With HSEsol, we obtain for rhombohedral ordered Cs₀.₇₅Rb₀.₂₅Br in R3̄m a magnetic moment per atom of 0.00 μ_B/atom.
With r2SCAN+rVV10, we obtain for hexagonal Mn₂SbI in P6̄m2 a magnetic moment per atom of 0.00 μ_B/atom.